{"compound": "orthorhombic La4Bi2PS", "space_group": "Imma", "method": "r2SCAN+rVV10", "CIELAB lightness L*": 64, "a*": -2, "b*": -5, "C*": 5}